| compound | space group | system | theory | remark | result |
|---|---|---|---|---|---|
| (100) surface of polar orthorhombic (Pmn21) HfO2 | - | with water at a chemical potential of -1.0 eV from a free molecule's energy at 0 K, lowest termination found | r²SCAN+rVV10 | not checked against measurements | surface energy 2.21 J/m²; water coverage 0 H2O per nm² |
| beta-Si₃N₄ | P6₃/m, hexagonal | point defect Mn_Si, charge -2, spin 5/2, about Cs symmetry, nucleus: N with 3 Si at 1.73 to 1.76 Å, 3.05 Å from the atom with the most spin | hybrid DFT (HSE06) | - | ¹⁴N Fermi contact hyperfine constant 0.67 MHz; axial part b of the ¹⁴N hyperfine interaction (A∥ = a_iso + 2b) 0.31 MHz; quadrupolar coupling constant C_Q for nitrogen-14 -2.43 MHz; quadrupole asymmetry parameter 0.08; local spin population from Voronoi analysis 0.017 electrons; site-projected net spin of s character (PAW sphere) 0.001 electrons |
| *CH₃O → *HCHO + *H on RuAl(100) (Al-terminated) | - | - | r²SCAN+rVV10//rev-vdW-DF2 | not checked against measurements | reaction energy with each species adsorbed separately 0.86 eV |
| hafnium-doped R3m InGaZnO₄ with a dopant concentration of 3.1×10²¹ cm⁻³ (25% of the indium sites) | - | periodically doped crystal, Ga and Zn segregated by layer, neutral dopants, cell held at the pristine r2SCAN size and shape, no spin-orbit interaction | LAK on r²SCAN geometries | not checked against measurements | centre of the Hf d level in the conduction band measured from the top of the valence band 5.43 eV; bottom of the Hf d level in the conduction band, measured from the valence band maximum 4.44 eV; Hf d-level top in the CB (relative to VBM) 6.49 eV; Hf d-level occupancy (level in the CB) 0.0 %; Hf character of the Hf d level in the conduction band 51 % |
| gaseous CHF2CF2CHF2 | - | name: 1,1,2,2,3,3-hexafluoropropane | ωB97M-V//ωB97X-D3(BJ) | not checked against measurements; the ion is at best metastable | adiabatic electron affinity EA_ad (anion fragments into a weakly bound complex) -0.08 eV |
| clean Cu(111) | - | H2O adsorbed on a full inhibitor layer of acetic acid (bound by AcOH → C2H3O2* + ½ H2; 6.7 per nm²), in-plane cell area 1.48 nm² | r²SCAN+rVV10 | this method missed its lab check on layers' densities and losses; includes a rearrangement of the surface | ΔE_ads for the molecularly adsorbed state (negative = stable) -0.49 eV |
| dimerized Si(100)-(2×1) surface saturated with one H atom per dimer atom | - | bis(ethylcyclopentadienyl)ruthenium adsorbed on a full inhibitor layer of butylphosphonic acid (bound by BuPO3H2 + H* → PC4H10O3* + H2; 5.1 per nm²), less one molecule per cell,, in-plane cell area 1.18 nm² | transition-state theory on optB88-vdW//r²SCAN+rVV10 | not checked against measurements; with estimated vibrations | molecular desorption activation energy from the local Arrhenius slope at 250 °C 0.90 eV; lg(k_des/s⁻¹), molecular desorption, T = 150 °C 7.5; lg(k_des/s⁻¹), molecular desorption, T = 250 °C 9.6; lg(k_des/s⁻¹), molecular desorption, T = 350 °C 10.9 |
| SiH₃⁺ formation by elimination of neutral Co(CO)₃ from gas-phase Co(SiH₃)(CO)₃⁺ | - | - | ωB97M-V//ωB97X-D3(BJ) | not checked against measurements; the double hybrid and the other functionals disagree | energy change on dissociation at 0 K 2.83 eV |
| the gas-phase protolysis NbI5 + CH3OH → Nb(CH3O)I4 + HI | - | - | ωB97X-D3(BJ) | - | r(Nb–O) for the bond formed in the first product 1.82 Å; Mayer bond order (MBO) of the newly formed Nb–O bond in the first product 1.17; q_Nb (Hirshfeld, product 1) 0.56 e; distance between the newly bonded H and I atoms in the second product 1.61 Å; H-I Mayer BO (bond formed, product 2) 0.99 |
| gas-phase reaction Se(OMe)2 + H2O → Se(OH)(OMe) + MeOH | - | - | transition-state theory on r²SCAN-D4//PBE0-D3(BJ) | not checked against measurements; the barrier from the reactants' complex may be much higher | log10(k_obs/s⁻¹) under pseudo-first-order conditions, 100 Pa co-reactant, 200 °C -8.3; log10(k_obs/s⁻¹) under pseudo-first-order conditions, 100 Pa co-reactant, 300 °C -6.5; log10(k_obs/s⁻¹) under pseudo-first-order conditions, 100 Pa co-reactant, 400 °C -5.1 |
| rutile TiO2 with 1 Pb for Ti and 1 O vacancy in 16 formula units | - | lowest arrangement found, stress-free, space group Cm, the ideal rutile cell's axes a ≤ b | DFT (LDA) | not checked against measurements; the rutile cell is partly reconstructed; the rutile cell can't hold a distortion that may lower it; undoped rutile TiO2 comes out much too soft; includes local shifts around the defects | average polar displacement of Ti along a 0.003 Å; average b-axis polar displacement of titanium atoms 0.003 Å; mean polar off-centring of titanium along the c axis 0.034 Å |
| polar orthorhombic (Pca21) ZrO₂ with Cd on 9.38% of the cation sites and compensating vacancies on 4.69% of the O sites | - | at zero stress, single quasirandom Zr₂₉Cd₃O₆₁ supercell without domain walls, tensor axes: 1 long axis, 3 along P (P = 0 in fluorite) | DFT (r2SCAN) | not checked against measurements; the polar phase is strongly distorted | stiffness coefficient C11 279 GPa; stiffness coefficient C22 361 GPa; stiffness coefficient C33 359 GPa; stiffness coefficient C23 132 GPa; stiffness coefficient C13 95 GPa; stiffness coefficient C12 121 GPa |
| the gas-phase dissociation AlFCl⁻ → AlCl + F⁻ | - | - | ωB97M-V//ωB97X-D3(BJ) | not checked against measurements | energy change on dissociation at 0 K 3.38 eV |
| amorphous In-Ga-Zn-O (In:Ga:Zn = 1:1:2) | - | Ga atom (bonded to 4 O; 3.28 Å from the defect) at interstitial H (charge -1; as a hydroxyl; nearest metals Ga at 2.4 Å, In at 2.6 Å, Zn at 2.9 Å, Ga at 3.1 Å and Ga at 3.3 Å) | HSE06 on r²SCAN geometries | such values missed their lab check; a learned potential made the glass; metals trap two of the electrons, and in HSE06 such forms are almost never as stable as charge +1; includes a lasting rearrangement of the glass | gallium-71 quadrupolar coupling C_Q -13.4 MHz |
| HfO₂ on SiO₂ (both amorphous) | - | O atom (bonded to 1 Si at 1.62 Å and 2 Hf at 2.13 to 2.32 Å; 2.4 Å from the defect's centre; 1.0 Å into the amorphous HfO2 from the interface) at an O vacancy (charge 0; 2.7 Å into the amorphous HfO2 from the interface) in a stack | PBEsol ΔSCF on HSE06 geometries | atoms' shifts narrowly missed their lab check; one small model of the interface | O 1s core-level shift relative to the same atom in the defect-free structure -0.04 eV; initial-state part of the defect-induced O 1s BE shift (same atom, with vs. without the defect) 0.11 eV; screening part of the defect-induced O 1s core-level shift (same atom, with vs. without the defect) -0.15 eV |
| wurtzite Al0.75Sc0.25N with In on 16.7% of the cation sites | - | stress-free, one quasi-random Al28Sc12In8N48 cell, single domain | DFT (LDA) | not checked against measurements | stiffness coefficient C11 296 GPa; stiffness coefficient C12 144 GPa; stiffness coefficient C13 128 GPa; stiffness coefficient C33 237 GPa; stiffness coefficient C44 85 GPa |
| interstitial Ca in amorphous Ta₂O₅ | - | Fermi level at the middle of the band gap | HSE06 on r²SCAN geometries | not checked against measurements; a learned potential made the glass | ground-state charge state 2 e |
| the reaction Ru(PF3)* → Ru* + PF3* on Ru(0001) | - | - | harmonic transition-state theory on rev-vdW-DF2 | this method missed its lab check on barriers | log10 of the reverse rate constant in s⁻¹ at 300 °C, per site at unit coverages 8.6 |
| Ni(NO)(ads) on NiAl(110) with Al/Ni termination | - | - | optB88-vdW//rev-vdW-DF2 | the same calculation in rev-vdW-DF2 missed its lab check | reaction energy to form it from solid nickel and gaseous NH₃, H₂O and H₂ 2.77 eV |
| Li/Sc co-substituted ZnO in the layered hexagonal phase, kept flat, with cation-site fractions of 25% and 25%, respectively | - | cell and ions relaxed to zero stress, single Zn₂₄Li₁₂Sc₁₂O₄₈ SQS cell | r²SCAN+rVV10 | - | Bader charge of Zn (average) 1.29 e; Bader charge of Li (average) 0.90 e; Bader charge of Sc (average) 2.02 e; Bader charge of O (average) -1.38 e |
| gaseous ClF2 | - | name: chlorine difluoride | ωB97M-V//ωB97X-D3(BJ) | - | Cl 3p contribution to the orbital occupied by the extra electron at the optimized anion geometry 62 %; F 2p contribution to the orbital occupied by the extra electron at the optimized anion geometry 38 %; root-mean-square radius of the excess electron's orbital at the optimized anion geometry 1.5 Å |
| a-Al₂O₃ slab with 7.2 surface OH per nm² | - | reaction Mo(CO)6 → Mo(CO)5* + CO at a full inhibitor layer of iodoethane (bound by EtI + H* → C2H5* + HI; 4.5 per nm²), less one molecule per cell,, in-plane cell area 1.11 nm² | rev-vdW-DF2//r²SCAN+rVV10 | not checked against measurements; one patch of a glass that a learned potential made; the slab has a lower form | reaction energy to the adsorbed products, relative to the separated reactants 0.69 eV |
| reaction Rh(C2H4)2(Cp)* → Rh(C2H4)(Cp)* + C2H4* on Si-terminated MnP-type RhSi(011) (axes b < a < c) | - | - | r²SCAN+rVV10//rev-vdW-DF2 | this method puts whole depositions too far uphill | reaction energy with each species adsorbed separately -1.84 eV |
| monolayer Ga₂Se₃ in the α-In₂Se₃ structure | - | in a form with sixfold metals and the middle anion centred (AbCaB), on the polar form's lattice | DFT-PBEsol | not checked against measurements | energy difference ΔE with respect to the polar phase 355.42 meV per 5-atom cell |
| TiC | Fm-3m, cubic | shear displacement of 1/2[1-10] across the (110) slip plane | RPBE on r²SCAN geometries | not checked against measurements | unstable stacking fault energy γ_usf with relaxation only normal to the slip plane 2182 mJ/m² |
| dissociation of adsorbed SiClI₂ into adsorbed SiI₂ and an adsorbed Cl atom on Ni-terminated δ-Ni₂Si(100) (axes b < a < c) | - | - | harmonic transition-state theory on rev-vdW-DF2 | this method missed its lab check on barriers; a bond is so stretched that an adsorbate may be little more than its pieces; the barrier may be far too high, as the path may not begin at the reactant's lowest pose | log10 of the forward rate constant in s⁻¹ at 200 °C 6.2; log10 of the forward rate constant in s⁻¹ at 300 °C 7.3; log10 of the forward rate constant in s⁻¹ at 400 °C 8.1; log10 of the reverse rate constant in s⁻¹ at 300 °C, per site at unit coverages 5.6 |
| entrance-channel complex of the gas-phase WCl₅ + Si(NH₂)(OSiH₃)₃ → W(NH₂)Cl₄ + SiCl(OSiH₃)₃ reaction | - | doublet; second reactant: a molecular model of an amino group on oxide; surface modeled: silicon oxynitride | ωB97M-V//ωB97X-D3(BJ) | not checked against measurements; strong spin-orbit coupling is left out | relative enthalpy at 298 K (vs. separated reactants) -117.0 kJ mol⁻¹ |
| bare Ir(111) | - | C atom (in C14H17Ru; bonded to 3 H and C; 4.9 Å above the adsorbate-free surface's top heavy atom) of reacted Ru(EtCp)2 (split into C14H17Ru (on Ir) and H (on Ir)), coverage 0.98 per nm² | RPBE ΔSCF on r²SCAN+rVV10 geometries | not checked against measurements; other products may be lower; the hole is probably overscreened in this small cell; a charge-transfer final state, so the main line may lie higher | core-level C 1s binding-energy shift (relative to C bonded to 3 H and C in gaseous Ru(EtCp)2, after adding the adsorbate-free surface's work function) 0.58 eV |
| neutral Fe atom interacting with a neutral Bi atom in vacuum | - | lowest-lying state found, measured from the free-atom dissociation limit | scalar-relativistic ωB97M-V | not checked against measurements | interaction energy ΔE_int at 0.35 Å 7729.6 eV; interaction energy ΔE_int at 0.4 Å 5290.0 eV; interaction energy ΔE_int at 0.45 Å 3749.1 eV; interaction energy ΔE_int at 0.5 Å 2716.5 eV; interaction energy ΔE_int at 0.6 Å 1459.8 eV; interaction energy ΔE_int at 0.7 Å 820.6 eV |
| NiLuC₂ | Amm2, orthorhombic | - | TASK | not checked against measurements; the lattice has imaginary phonons at 295 K in one or more functionals | ballistic conductance per unit area across the (111) plane 0.437 ×10¹⁵ S/m²; direction-averaged specific Sharvin conductance 0.362 ×10¹⁵ S/m² |
| amorphous indium gallium oxide with an atomic In:Ga ratio of 3:1 | - | In atom (bonded to 6 O; 2.74 Å from the defect) at an O vacancy holding two H (charge +2; as one H on metal and a hydroxyl; the missing O was bonded to 1 In and 2 Ga; nearest metals In at 1.8 Å, Ga at 1.8 Å, Ga at 2.7 Å, Ga at 2.9 Å and Ga at 3.5 Å) | HSE06 on r²SCAN geometries | such values missed their lab check, which had only other elements; a learned potential made the glass | ¹¹⁵In NMR quadrupolar coupling parameter C_Q -167 MHz |
| aqueous cleavage of the Sn-O bond of Sn(OH)3-OSn(OH)2CH3 (a cluster model of a tin-oxo resist) by acid hydrolysis with H3O⁺ | - | hydrolysis in 1 M etchant with 3 extra explicit solvent waters | ωB97M-V/SMD//B3LYP-D4 | this method missed its lab check; the metal has fewer neighbors than in many solids, so may react far more easily than its film; the metal may hold too few waters; ωB97M-V's barriers on metals are below measured ones; forms with a further bridge, which can be much lower, were left out | ΔG‡ at 25 °C (maximum rise in G from the reactants or any prior minimum) 60.0 kJ mol⁻¹; base-10 logarithm of the per-bond Eyring rate in s⁻¹ at 25 °C and an etchant concentration of 1 mol L⁻¹ 2.3 |